Calculated properties

LDA run on Mn2V (Fd-3m) finished: density of states within about 0.2 eV of the Fermi energy = 1.782 states/eV per atom
SCAN+rVV10 run on beta1-AlCu3, ε_biax = +1.5% in the (110) plane, all other strains zero finished: density of states within about 0.2 eV of the Fermi energy = 0.256 states/eV per atom, avg. Fermi velocity vF = 12.19 10⁵ m/s, strain energy = 2.947 meV per atom, mean in-plane stress σ∥ (positive = tensile) = 4.704 GPa